{"formula": "Al3PAsSb", "sg": "Cm", "case": "biaxially strained by +4.5% in the (001) plane", "xc": "GGA-PBEsol", "strain energy per atom [meV/atom]": 33.70, "average in-plane normal stress (+ tensile, − compressive) [GPa]": 4.822}
{"formula": "niobium disulphide", "case": "2D form, +3% equibiaxial in-plane strain", "xc": "PET-OMat-S (machine-learned potential)", "remark": "without LO-TO splitting", "highest optical phonon frequency at Γ [cm-1]": 353}
{"formula": "ruthenium nitride", "sg": "P-62m", "xc": "GGA-PBEsol", "mean atomic volume [Å³ per atom]": 10}
{"formula": "SbBiSeTe2", "case": "2D form", "xc": "r²SCAN", "remark": "doubtful", "CBM depth below vacuum [eV]": 4.4}
{"formula": "CuAu-I Ga0.5Al0.5As", "case": "ε = +2% along [001], all other strain components zero", "xc": "LDA", "mean nearest-neighbor separation [Å]": 2.453, "shortest Al nearest-neighbour distance [Å]": 2.456, "maximum first-shell bond length around aluminum [Å]": 2.456}
{"formula": "cobalt(II) telluride", "sg": "P63/mmc", "case": "at a pressure of 1 GPa", "xc": "PET-OMat-S (machine-learned potential)", "mean atomic volume [Å³ per atom]": 17}
{"formula": "Zn2SeTe", "sg": "P3m1", "xc": "PBE+D3(BJ)", "average electron effective mass [m_e]": 0.10}
{"formula": "Ni3Au4", "sg": "Cm", "case": "moments aligned ferromagnetically", "xc": "GGA-PBEsol", "cell length a [Å]": 9.327, "cell parameter along the b axis [Å]": 2.786, "c lattice constant [Å]": 7.645, "density [g/cm³]": 16.12, "mean nearest-neighbor separation [Å]": 2.553, "lattice parameter β (conventional cell) [degrees]": 90.00}